DFT results

| formula | space group | functional | result |
|---|---|---|---|
| Zr₄Ti₄CuAg₃ | #107 | SevenNet-l3i5 (machine-learned potential) | formation energy -0.08 eV/atom |
| NbPt₂SSe₅ | #156 | r2SCAN+D3(BJ) | density of electronic states g(E) within roughly 0.2 eV on either side of the Fermi level 0.278 states/eV per atom |